* Sm2Ta3O8S2(011) slab (Pnnm): r²SCAN (remark: 4f levels left out) ionisation energy 5.05 eV
* tetradymite Bi14Te13S8 (R-3): HSE06+D3 calculated electronic band gap 0.59 eV